DFT results

* CoSeBr (space group Pmmn): r2SCAN+rVV10 mean atomic volume 20.9 Å³/atom